half-Heusler PbPdZr by r²SCAN -> E above hull 0.0 meV/atom, E_coh per atom 4.84 eV/atom, theoretical density 10.07 g/cm³, SOC-corrected formation energy -0.635 eV/atom
BaCo4Ge6 (I-42m, tetragonal) by r²SCAN -> density of states at the Fermi level 0.40 per eV per atom
GaLa2MnO6 (P21/c, monoclinic) by r2SCAN+U -> Curie temp. 12 K, magnetic ordering temperature in the mean-field approximation 17 K, Weiss temperature 17 K, magnon band width 4.6 meV, quadratic spin-wave dispersion coefficient 8.1 meV Å², micromagnetic exchange stiffness 0.11 pJ/m
La3RuPd2 (P4/mmm) by r²SCAN -> unscreened plasma energy of the conduction electrons 3.90 eV, smallest principal value of unscreened ħω_p 3.74 eV, lowest-energy plasmon 10.80 eV, localised surface plasmon Q factor (−ε1/ε2) for 633 nm light 0.00, solar absorptance αs (opaque) 43 %, light transmittance τv of a 10 nm layer 23 %
Al5MnZr (P4/mmm, tetragonal) by r²SCAN -> mean atomic volume 16.8 Å^3/atom
Ag2Br6RbV (P1, triclinic) by HSE06 -> computed band gap 1.70 eV
Be2F8HgSr (C2/m, monoclinic) by r²SCAN -> E above hull 48 meV/atom, E_coh per atom 4.60 eV/atom, theoretical density 4.70 g/cm³, SOC-corrected formation energy -3.189 eV/atom
ScZr2Ru (Immm) by r²SCAN -> closest Zr–Ru contact distance 2.67 Å, closest Sc–Ru contact distance 2.98 Å
LuBiO3 (Pnma) by r²SCAN -> effective mass of electrons 0.78 m_0
Cu2InIrSc4 (R-3m, rhombohedral) by r²SCAN (remark: metallic, and in good metals electrons carry most of the heat) -> B/G 2.41, longitudinal speed of sound 4.79 km/s, transverse speed of sound 2.47 km/s, average elastic wave velocity vm 2.77 km/s, Debye temperature (ΘD) 313 K, minimum lattice thermal conductivity 0.78 W/(m K)
Cu8TeS5 (F-43m) by r²SCAN -> mean atomic volume 17.2 Å^3/atom
MnO6PdSr2 (R-3m, rhombohedral) by r2SCAN+U -> valence-band separation Ev1 − Ev2 within the VBM spin channel 0.01 eV